DFT results

Q: What does transition-state theory on HSE06-D3(BJ)//r2SCAN+rVV10 give for the reaction SiH2* → SiH* + H* (decomposition of an adsorbed fragment; the group's H moves to a surface Si atom that is two bonds from its site) bridging the two atoms of one dimer (Si and Si) on otherwise clean Si(001)-2×1 with an in-plane strain of +1.5% (2.44 nm² simulation cell) (remark: r2SCAN+rVV10 missed its lab check on barriers; the path was followed in a higher electronic state)?
A: The log k (base 10, s⁻¹), 400 °C is 3.3, the log k (base 10, s⁻¹), 600 °C is 5.5, the log k (base 10, s⁻¹), 800 °C is 6.9 and the log k (base 10, s⁻¹), 1000 °C is 7.9.

Task: estimate the transition-state theory on RPBE//r2SCAN+rVV10 result for the reaction B-O-H* + Hf(NMe2)4 → B-O-Hf(NMe2)3* + HNMe2 (next cycle's ligand exchange; following O-H* + BCl3 → O-BCl2* + HCl and then O-BCl2* + H2O → O-BCl(OH)* + HCl and then O-BCl(OH)* + H2O → O-B(OH)2* + HCl; the grafted B is bonded to one O of the surface) on α-cristobalite SiO2(101) surface with a single-silanol density of 4.9 nm⁻² (1.63 nm² simulation cell) (remark: r2SCAN+rVV10 missed its lab check on barriers; a lower path may exist; the products lie above the transition state).
Answer: log10(k/s⁻¹) from the adsorbed state at 100 °C 5.1, log10(k/s⁻¹) from the adsorbed state at 200 °C 6.7, log10(k/s⁻¹) from the adsorbed state at 300 °C 7.7 and log10(k/s⁻¹) from the adsorbed state at 400 °C 8.4

Task: estimate the transition-state theory on HSE06-D3(BJ)//r2SCAN+rVV10 result for the reaction PH3(g) → PH2* + H* (dissociative adsorption) at two neighbouring rebonded atoms at a step's foot (bare Ge and bare Ge) on otherwise H-covered Si(001)-(2×1) with SB steps (rebonded) (4.73 nm² simulation cell) (remark: r2SCAN+rVV10 missed its lab check on barriers).
Answer: log10(k/s⁻¹) from the adsorbed state at 400 °C 10.8, log10(k/s⁻¹) from the adsorbed state at 600 °C 11.1, log10(k/s⁻¹) from the adsorbed state at 800 °C 11.3 and log10(k/s⁻¹) from the adsorbed state at 1000 °C 11.5

Task: estimate the transition-state theory on HSE06-D3(BJ)//r2SCAN+rVV10 with a CCSD(T) cluster correction result for the etch step (*Ge)(*GeH)2GeH + H2O(g) + NH3(g) → (*Ge)(*GeH)2Ge(OH) + H2(g) + NH3(g) (H2O replacing H, with NH3 as the proton's relay) on Ge(110):H (1 H per top Ge) (lateral cell size: 1.36 nm²) (remark: r2SCAN+rVV10 missed its lab check on barriers).
Answer: log10(k/s⁻¹) for barrier crossing from the adsorbed state at 25 °C -20.5, log10(k/s⁻¹) for barrier crossing from the adsorbed state at 250 °C -7.5 and log10(k/s⁻¹) for barrier crossing from the adsorbed state at 600 °C -0.7

Task: estimate the transition-state theory on RPBE//r2SCAN+rVV10 result for the etch step (*N)2(*NH)Si(NH2) + HF(g) + NH3(g) → (*N)2SiF(NH2)···*NH2 + NH3(g) (HF adding across the Si-N back bond (to *NH), with NH3 as the proton's relay) on β-Si3N4(0001) terminated with 6.0 NH2/nm² and 6.0 NH/nm² (in-plane supercell area: 1.50 nm2) (remark: r2SCAN+rVV10 missed its lab check on barriers; a lower path may exist).
Answer: log10(k/s⁻¹) from the adsorbed state at 25 °C -17.8, log10(k/s⁻¹) from the adsorbed state at 250 °C -5.3 and log10(k/s⁻¹) from the adsorbed state at 600 °C 1.3